First-principles data

formula, symmetry, system, theory, result
Ba₂SnTiO₆, #225, -, DFT (PBE), calculated smallest direct gap 2.758 eV
AuTlSeTe, #156, at 2 GPa, HSE06 hybrid DFT, calculated band gap 0.00 eV